{"compound": "low-density a-InGaZnO4 model with ρ = 5.53 g·cm⁻³", "system": "In atom (bonded to 5 O; to 6 O without the defect; 2.50 Å from the defect) at an O vacancy (charge +2; the missing O was bonded to 2 In and 1 Ga; nearest metals In at 2.4 Å, In at 2.5 Å, Ga at 2.9 Å, Ga at 3.0 Å and Zn at 3.1 Å)", "method": "r²SCAN", "remark": "not checked against measurements; a learned potential made the glass; without the cell's charged background, about 0.2 eV higher per unit of positive charge; with the core hole its sign may differ", "initial-state In 1s core-level binding energy shift relative to the In average in the defect-free film [eV]": 0.30, "In 1s BE shift (initial state only, same atom, defective minus pristine) [eV]": 0.48}
{"compound": "gaseous Ru(cyclo[NSiH2NHSiH2])Cp(CO)2", "method": "ωB97X-D3(BJ)", "dipole moment μ [D]": 4.02}
{"compound": "α-Al2O3", "space_group": "R-3c", "system": "C on O's site next to a vacancy of O, charge +1, spin 1/2, about C1 symmetry, nucleus: O with 4 Al at 1.86 to 1.98 Å, 2.79 Å from the atom with the most spin", "method": "r2SCAN on HSE06 geometries", "quadrupolar coupling constant χ of oxygen-17 [MHz]": 2.20, "local spin population from Voronoi analysis [electrons]": 0.036}
{"compound": "C54 TiSi2 (113) twin boundary with Al substituting for Si", "system": "2.79 solute atoms per nm², with a the shortest axis and c the longest", "method": "r2SCAN + Landauer transport", "remark": "this method missed its lab check on pure metals' clean boundaries; may not be converged", "ΔRA relative to the clean boundary [fΩ m²]": 0.090, "RA [fΩ m²]": 1.76, "electron reflection coefficient R (mean) [%]": 51.4, "Landauer conductance per unit area [×10¹⁵ S/m²]": 0.2915}